| Compound | Symmetry | Case | Functional | Remark | Result |
|---|---|---|---|---|---|
| a-Al$_2$O$_3$ (7.2 OH/nm²) | - | reaction O-H* + APTES → O-Si(OEt)2(C3H8N)* + EtOH (APTES = (3-aminopropyl)triethoxysilane), 1.11 nm² cell, gas at 10 Pa | transition-state theory on HSE06-D3(BJ)//r2SCAN+rVV10 | r2SCAN+rVV10 missed its lab check on sticking probabilities; crowded by its periodic images; one patch of a glass that a learned potential made; the slab has a lower form | log10 of the site-normalised net rate (s⁻¹) at 150 °C, parallel reactions not considered -2.1; log10 of the site-normalised net rate (s⁻¹) at 250 °C, parallel reactions not considered 0.6; log10 of the site-normalised net rate (s⁻¹) at 350 °C, parallel reactions not considered 2.3; log10 of the site-normalised net rate (s⁻¹) at 450 °C, parallel reactions not considered 1.9 |
| H elimination from cyclo[CH$_2$CH$_2$CHCHCH]* to give CpH* and H* over Si-terminated CoSi$_2$(111) | - | - | rev-vdW-DF2 | this method missed its lab check | activation energy from the adsorbed reactant 0.73 eV |
| a-InGaZnO (In:Ga:Zn = 3:1:1) | - | Ga atom (bonded to 5 O at 1.86 to 2.05 Å), defect-free, quenched sample 2 | HSE06 on r2SCAN geometries | such values missed their lab check; a learned potential made the glass; the sign means little, as η is near 1 | ⁷¹Ga quadrupole coupling C_Q (eQV_zz/h) 7.8 MHz |
| the gas-phase dissociation GeHEt⁻ → GeH + C2H5⁻ | - | - | ωB97M-V//ωB97X-D3(BJ) | not checked against measurements | fragmentation energy at 0 K 3.52 eV |
| a-InGaZnO (In:Ga:Zn = 1:3:2) | - | O atom (bonded to 1 In, 1 Ga and 1 Zn; 3.28 Å from the defect) at an O vacancy holding two H (charge +2; as one H on metal and a hydroxyl; the missing O was bonded to 2 Ga and 1 Zn; nearest metals Ga at 1.9 Å, Ga at 2.0 Å, Zn at 2.9 Å, Ga at 3.3 Å and Ga at 3.3 Å) | r2SCAN | not checked against measurements; a learned potential made the glass; without the cell's charged background, about 0.2 eV higher per unit of positive charge; with the core hole its sign may differ | O 1s XPS binding energy shift (initial-state approximation) referenced to the mean of all O sites in the defect-free film 0.01 eV; defect-induced initial-state shift in the O 1s binding energy of the same atom 0.62 eV |
| carbon-depositing step CH$_3$C* → CH$_3$* + C* on mixed cobalt/silicon-terminated CoSi(100) | - | - | harmonic transition-state theory on RPBE//rev-vdW-DF2 | the surface itself rearranges | log10 of the backward rate constant in site⁻¹ s⁻¹ at 300 °C and unit coverages 4.0 |
| tetragonal barium titanium oxide | - | interstitial Cl atom (Cl$_\text{i}$), with the pure elements as reservoirs | HSE06 | the perfect host is probably unstable at 0 K; a lower state may be missing; the guest may have taken a host atom's site; not checked against measurements | defect formation energy E^f for a mid-gap Fermi level 3.53 eV; most stable charge state with the Fermi level at midgap 1 e; formation energy at the VBM for charge state +1 1.84 eV; formation energy at the VBM for charge state -1 6.63 eV |
| silicon-I | - | substitutional Au atom paired with an interstitial F atom (Au$_\text{Si}$–F$_\text{i}$), net spin 0 μB at charge +2 and 1 μB at charge +1 | r2SCAN | it has rearranged away from the named sites; one charge would lose its carrier to a band; such energies were too low in their lab check | vertical emission energy for radiative electron capture at charge state +2 0.76 eV |
| fcc Ir(111) with a single Ta adatom per supercell | - | 102 Å² surface cell | r2SCAN + Boltzmann transport | this method missed its lab check | diffuse scattering fraction 1 - p (0 for specular scattering) 0.726; thickness-normalised excess resistivity Δρ·d for one surface of a thick film 4.25 μΩ cm nm; diffuse surface scattering cross section per defect 22.5 Å²; increase in ρt over the clean surface, normalized to 1 defect per nm² 1.32 μΩ cm nm |
| cubic Cu (copper) | Fm$\bar{3}$m | foreign Mo atom on the (100) crystal face, unreconstructed, with the step along [011], on the vicinal (9 -1 1) surface with terraces 11.4 Å wide, one Mo per 7.6 Å of step, with Mo in place of a top-layer Cu atom at the step's foot | RPBE on rescaled PBEsol geometries | relaxed with another moment than this method's | magnetic moment on the Mo atom 1.6 μB |
| SiClI$_3$(a) → SiI$_3$(a) + Cl(a) on the Si-terminated (112) face of the tetragonal polymorph of WSi$_2$ | - | - | rev-vdW-DF2 | - | Cl–Si distance in the transition state, breaking bond 3.05 Å; magnitude of the TS imaginary frequency with the slab atoms held fixed 31 cm-1; net Bader charge of the adsorbate at the transition state -1.08 e; zero-point vibrational energy correction to the forward reaction barrier -0.01 eV |
| gas-phase electron-impact dissociative ionization FeF(CO)$_4$ + e⁻ → F⁺ + Fe(CO)$_4$ + 2e⁻ | - | - | B2GP-PLYP-D3(BJ)//ωB97X-D3(BJ) | not checked against measurements; a ground state's spin is unsure; spin-contaminated | reaction threshold energy from thermochemistry at 0 K 21.13 eV |
| (101) surface of α-cristobalite SiO$_2$ with an areal chlorine density of 4.9 nm⁻² | - | reaction BuSH → SBu* + H* (by S-H scission, opening one of the surface's Si-O bonds; BuSH = butanethiol), 1.63 nm² cell, gas at 10 Pa | transition-state theory on optB88-vdW//r2SCAN+rVV10 | r2SCAN+rVV10 missed its lab check on sticking probabilities; a lower path may exist; the product can fall back, so it assumes a further step that takes 1 s; with estimated vibrations | log10 of the site-normalised net rate (s⁻¹) at 150 °C, parallel reactions not considered -25.4; log10 of the site-normalised net rate (s⁻¹) at 250 °C, parallel reactions not considered -23.3; log10 of the site-normalised net rate (s⁻¹) at 350 °C, parallel reactions not considered -21.8; log10 of the site-normalised net rate (s⁻¹) at 450 °C, parallel reactions not considered -20.8 |
| GaEt3 adsorbed on Mo(110), with half a layer of O in threefold hollows (2×1) | - | coverage 0.89 per nm², intact | r2SCAN+rVV10 | at best metastable, as a reacted form is lower in r2SCAN+rVV10 | energy cost of deforming the surface to its adsorbed geometry 0.06 eV; ΔE$_{def}$ of the adsorbate 0.23 eV; interaction energy of the strained adsorbate and surface in the distortion/interaction analysis -1.59 eV; non-local dispersion part of the adsorption energy -0.76 eV |
| cubic gallium(III) arsenide | - | Si-on-Ga substitution paired with an As-site vacancy (SiGa–VAs), net spin 0 μB at charge +2 and 1 μB at charge +1, in a metastable form at charge +2 | HSE06 + one-dimensional multiphonon theory | one charge is never the lowest (negative U); the pair isn't bound at some charges; one vibration describes it poorly; such values missed their lab check badly, and real capture can be far faster | hole capture cross section by direct multiphonon emission at 300 K for the defect in charge state +1 1.1e-15 cm²; hole capture cross section by direct multiphonon emission at 150 K for the defect in charge state +1 1.6e-16 cm²; hole capture cross section by direct multiphonon emission at 450 K for the defect in charge state +1 2e-15 cm²; hole capture coefficient C$_p$ at 300 K by direct multiphonon capture, initial charge state +1 1.7e-08 cm³/s; local Arrhenius activation energy of the cross-section for capturing a hole at charge +1, near 300 K 0.05 eV |
| oxygen interstitial in a-InGaZnO$_4$ | - | at a site where it rests at charge 0 as a peroxide ion, with O bonded to Ga at 1.86 Å, Ga at 2.25 Å, and O bonded to Zn at 1.92 Å | DD-PBE0 | a learned potential made the glass; not checked against measurements, and a related check on crystals missed; a single hole may be bound too weakly; one site in one model; includes a lasting rearrangement of the glass | correlation energy U -0.12 eV |
| TiN(111) slab capped by a complete O plane in place of the next N plane, with one O–H bond per three capping O atoms | - | surface O atom (bonded to 3 Ti; accepting an H bond from O; 0.1 Å below the adsorbate-free surface's top heavy atom) beside reacted AlMe2(OiPr) (turned into C5H14AlO (with H from the slab, on O)), coverage 1.08 per nm² | r2SCAN+rVV10 | an idealized termination; other products may be lower | minimum bond distance r$_{min}$(O–Ti) 2.01 Å; longest O–Ti bond length 2.03 Å; hydrogen-bond distance to the H of the donor O–H group 1.43 Å |
| oxygen vacancy near the a-Al$_2$O$_3$/a-InGaZnO$_4$ interface | - | 1.5 Å into the amorphous InGaZnO4 from interface 1, at a site bonded to 1 Ga + 2 In | HSE06 | one site in one model | spin-only total magnetic moment of the supercell, charge state +2 0.00 μB; R$_{min}$(In-In) across the vacancy (charge +2) 3.97 Å |
| β-Si3N4 | P63/m | Hf on Si's site, charge -1, spin 1/2, about Cs symmetry | HSE06 | - | N↑ − N↓ summed over all Hf atoms 0.38 electrons; N↑ − N↓ summed over all N atoms 0.30 electrons; N↑ − N↓ summed over all Si atoms 0.32 electrons |
| electron-impact dissociative attachment of HOBr gas forming OH and Br⁻ | - | - | r2SCAN-D4//ωB97X-D3(BJ) | not checked against measurements | reaction threshold energy from thermochemistry at 0 K -1.28 eV |
| the aqueous reaction SiHF3 + H2O → SiF3(OH) + H2 | - | undissociated molecules at 1 mol/L in pure water, no explicit solvent | PBE0-D3(BJ)/SMD//B3LYP-D4 | checked against only a few measurements | Gibbs free energy change for the reaction at 25 °C -79.1 kJ/mol |
| 4-layer MoSe$_2$ with AbA BcB AbA BcB stacking | - | sites lettered from the bottom, anions in capitals, doped by two symmetric gates, carriers at 300 K, atoms held fixed | LDA | not checked against measurements | fractional carrier population of layer 3 from the bottom at a p-type doping of 1×10¹³ cm⁻² 0.35; fractional carrier population of layer 4 from the bottom at a p-type doping of 1×10¹³ cm⁻² 0.11; fractional carrier population of layer 1 from the bottom at a p-type doping of 0.3×10¹³ cm⁻² 0.12; fractional carrier population of layer 2 from the bottom at a p-type doping of 0.3×10¹³ cm⁻² 0.44; fractional carrier population of layer 3 from the bottom at a p-type doping of 0.3×10¹³ cm⁻² 0.35; fractional carrier population of layer 4 from the bottom at a p-type doping of 0.3×10¹³ cm⁻² 0.09 |
| 25 cation% Y-doped layered hexagonal AlN (buckling suppressed, dopants filling complete columns parallel to c) | - | stress-free, Al36Y12N48 cell | r2SCAN+rVV10 | - | volume per cation site 23.21 Å³; c/a ratio 1.322 |
| gas-phase ion-pair formation e⁻ + TaCpCl4 → TaCpCl3⁺ + Cl⁻ + e⁻ | - | - | PBE0-D3(BJ)//ωB97X-D3(BJ) | not checked against measurements | reaction threshold energy from thermochemistry at 0 K 6.13 eV |